Simulation summary

crystal  symmetry  case  theory  result
GeSi3  P-4m2  -  DFT (PBEsol)  cell volume per atom 21 Å^3/atom
trigonal TiSiC2  P3m1  -  PET-OMat-S (machine-learned potential)  bulk elastic modulus 174 GPa
trigonal ordered AlIn0.5Ga0.5O3  P-3m1  -  WC  calculated minimum direct energy gap 2.547 eV
tetragonal Na4SnS4 (sodium tetrathiostannate)  P-42_1c  +2% [110] uniaxial strain  PBEsol+D3(BJ)  electron effective mass m* 0.31 m₀